Task: estimate the r2SCAN result for SrAu2Sn (Pnma).
Answer: average Sr Bader charge 1.45 e, average Au Bader charge -0.88 e and average Sn Bader charge 0.32 e